| Formula | Case | Functional | Remark | ⁶⁹Ga quadrupole coupling constant [MHz] | ∫(ρ↑ − ρ↓) dV over the atom's Voronoi cell [electrons] |
|---|---|---|---|---|---|
| GaN | H$_\text{i}$–Vac$_\text{Ga}$, charge +1, spin 3/2, about Cs symmetry, nucleus: Ga with 4 N at 1.93 to 1.95 Å, 1.94 Å from the atom with the most spin, mean of 2 alike | r2SCAN on HSE06 geometries | a state with opposed spins is lower; the ground state is unsure | 12.2 | -0.006 |